Simulation summary

- LiBaAuC₄ (space group #5): DD-r²SCANH with spin-orbit coupling calculated band gap 4.23 eV